Calculated properties

According to GGA-PBEsol, monoclinic BaAs2 in P2_1/m, monoclinic has a ΔH_f of -0.8 eV/atom.

At the HSE level, orthorhombic TaNbMo2P4 in Amm2, orthorhombic shows a ΔH_f of -0.9 eV/atom.

At the optB88-vdW level, rhombohedral WTi2VC4 in R3m, rhombohedral (remark: doubtful: it includes the strain energy of another functional's geometry) shows a ΔH_f of -0.6 eV/atom.

According to SOGGA, rhombohedral ScInAl2N4 in R-3m, rhombohedral has a ΔH_f of -1.1 eV/atom.

At the r²SCAN level, monoclinic Lu2C3N6 in C2/m, monoclinic shows a ΔH_f of -1.0 eV/atom.

According to DFT-LDA, TlSe-type InGaTe2 has a ΔH_f of -0.3 eV/atom.

According to r²SCAN, triclinic CuAuCdGeS3Te in P1, triclinic has a ΔH_f of -0.3 eV/atom.

According to r²SCAN, orthorhombic Mg4SSe2Te in Pmm2, orthorhombic has a ΔH_f of -1.4 eV/atom.

According to PET-MAD-S 1.6 (machine-learned potential), orthorhombic TaNbWSi6 in Fmm2, orthorhombic has a ΔH_f of -0.4 eV/atom.

At the HSE level, tetragonal Ga4AsP2Sb in I-4, tetragonal shows a ΔH_f of -0.4 eV/atom.

At the SOGGA level, tetragonal Ta5NbIr2Ni4 in I4/mmm, tetragonal shows a ΔH_f of -0.3 eV/atom.

According to PET-OMAD-S (machine-learned potential), monoclinic Ga2Al2P3Sb in C2, monoclinic has a ΔH_f of -0.4 eV/atom.